Computed values

Q: What does MACE-MPA-0 (machine-learned potential) give for BeCd3STe3 (No. 156)?
A: The frequency of the lowest Γ-point optical mode (negative values denote imaginary frequencies) is -188.3 cm^-1.

Q: What does r²SCAN give for 8H-ZnS (P63mc) (-2.4% biaxial strain in the (10-10) plane)?
A: The frequency of the lowest Γ-point optical mode (negative values denote imaginary frequencies) is 32.38 cm^-1.

Q: What does PBEsol give for In2Al3N5 (R-3m) (+2% uniaxial strain along [11-20])?
A: The frequency of the lowest Γ-point optical mode (negative values denote imaginary frequencies) is 85.91 cm^-1, the Tr(κL)/3 at 300 K is 9.059 W m⁻¹ K⁻¹, the κL (⊥ c, 300 K) is 10.06 W m⁻¹ K⁻¹, the lattice contribution to the c-axis thermal conductivity at 300 K is 7.049 W m⁻¹ K⁻¹ and the lattice thermal conductivity (κxx + κyy + κzz)/3 at 300 K with one isotope per element is 9.067 W m⁻¹ K⁻¹.

Task: estimate the r²SCAN result for Cs2Cd2SSe2 (No. 12) (in the unit cell of Rb2Cd2SSe2).
Answer: frequency of the lowest Γ-point optical mode (negative values denote imaginary frequencies) 35.42 cm^-1, average high-frequency dielectric constant 4.813 and long-wavelength refractive index n∞ averaged over polarisation directions 2.194

Q: What does N12 give for NaGeSb (No. 160)?
A: The frequency of the lowest Γ-point optical mode (negative values denote imaginary frequencies) is 93.47 cm^-1.

Q: What does PBEsol+D3(BJ) give for CuSnBi (No. 216) (under 1.5 GPa)?
A: The frequency of the lowest Γ-point optical mode (negative values denote imaginary frequencies) is 104.2 cm^-1.

Task: estimate the r²SCAN result for stannite-type copper zinc germanium selenide (+1.8% [001]/[100] shear strain).
Answer: frequency of the lowest Γ-point optical mode (negative values denote imaginary frequencies) 62.66 cm^-1

Task: estimate the MACE-MPA-0 (machine-learned potential) result for La4NiPt3Si4 (C2).
Answer: frequency of the lowest Γ-point optical mode (negative values denote imaginary frequencies) 58.36 cm^-1

Task: estimate the PET-MAD-S 1.6 (machine-learned potential) result for BeCd2ZnSe4 (No. 160).
Answer: frequency of the lowest Γ-point optical mode (negative values denote imaginary frequencies) 27.94 cm^-1

Q: What does PBEsol give for ScNbC2 (R-3m)?
A: The frequency of the lowest Γ-point optical mode (negative values denote imaginary frequencies) is 209.1 cm^-1, the phonon-limited basal-plane resistivity at 300 K is 20.47 μΩ·cm, the e-ph resistivity at 300 K (I ∥ c) is 20.56 μΩ·cm, the electron-phonon coupling parameter is 0.230 and the conduction-electron mean free path at 300 K is 14.39 nm.

Q: What does r²SCAN give for KSeO2Cl (No. 11)?
A: The frequency of the lowest Γ-point optical mode (negative values denote imaginary frequencies) is -27.41 cm^-1, the average high-frequency dielectric constant is 3.645 and the long-wavelength refractive index n∞ averaged over polarisation directions is 1.909.

Q: What does r²SCAN give for Na2SiTeO6 (No. 146)?
A: The frequency of the lowest Γ-point optical mode (negative values denote imaginary frequencies) is 194.1 cm^-1, the average high-frequency dielectric constant is 2.975, the long-wavelength refractive index n∞ averaged over polarisation directions is 1.725 and the birefringence (ne − no) is -0.190.

Q: What does MACE-MPA-0 (machine-learned potential) give for Zr2WTiSi4 (No. 6)?
A: The frequency of the lowest Γ-point optical mode (negative values denote imaginary frequencies) is 93.91 cm^-1.

Task: estimate the MACE-MPA-0 (machine-learned potential) result for Ta2Se3 (No. 11) (under biaxial strain of -1.2% in the (100) plane).
Answer: frequency of the lowest Γ-point optical mode (negative values denote imaginary frequencies) 66.07 cm^-1

Task: estimate the r²SCAN result for cubic perovskite BaFeO3 (under 1.5 GPa).
Answer: frequency of the lowest Γ-point optical mode (negative values denote imaginary frequencies) 95.67 cm^-1

Q: What does r²SCAN give for B3PAsSb (P3m1)?
A: The frequency of the lowest Γ-point optical mode (negative values denote imaginary frequencies) is 107.6 cm^-1, the Tr(κL)/3 at 300 K is 181.2 W m⁻¹ K⁻¹, the κL (⊥ c, 300 K) is 221.8 W m⁻¹ K⁻¹, the lattice contribution to the c-axis thermal conductivity at 300 K is 99.88 W m⁻¹ K⁻¹ and the lattice thermal conductivity (κxx + κyy + κzz)/3 at 300 K with one isotope per element is 211.5 W m⁻¹ K⁻¹.